DFT results

Formula & Symmetry & Method & Onset of fast impact ionization (II) by conduction electrons in one-shot GW [eV] & Calculated E_g (G0W0, as used in the ionization rates) [eV] & Onset of fast hole impact ionization (II) in one-shot GW [eV] & G0W0 quasiparticle lifetime of electrons 15 eV above the conduction band minimum [fs] \\
\hline
cubic Sn₂Ba₃O₅S₂ & I2₁3 & G0W0 from r²SCAN & 9.7 & 2.54 & 7.2 & 0.96 \\
rhombohedral Mg₂Hf₂C₃N₈ & R-3m & G0W0 from r²SCAN & 8 & 3.93 & 13.3 & 0.90 \\
orthorhombic InZnCdOF₅ & Pna2₁ & G0W0 from r²SCAN & 13.9 & 4.82 & 11.9 & 6.28 \\
rhombohedral RhInS₃ & R3c & G0W0 from r²SCAN & 4.9 & 0.84 & 2.3 & 0.61 \\